Calculated properties

[r²SCAN on HSE06 geometries] m-ZrO₂, zirconium-site niobium, charge 0, spin 1/2, about C1 symmetry, nucleus: O with 1 Nb at 2.13 Å and 3 Zr at 2.16 to 2.27 Å, 2.13 Å from the atom with the most spin (remark: in a test radical the isotropic part was over 25% off the all-electron value): isotropic ¹⁷O hyperfine coupling a = -1.24 MHz, axial ¹⁷O hyperfine coupling b (A∥ = a + 2b) = -2.80 MHz